compound; symmetry; functional; remark; formation energy [eV per atom]
Ba₂HfPbO₆; P4/mmm, no. 123; LDA; doubtful: it includes the strain energy of another functional's geometry; -2.87